First-principles data

formula	space group	functional	electron-phonon coupling strength
A15 PtMo₃	No. 223	linear response in PBEsol	1.02
tetragonal Ir₂ZnB₂ (iridium zinc boride)	No. 139	linear response in PBEsol	0.11
Hf2PdH2	I4/mmm	linear response in PBEsol	0.85
fluorite-type NbH₂	-	linear response in r²SCAN	0.45
L10 HgPt	-	linear response in PBEsol	0.15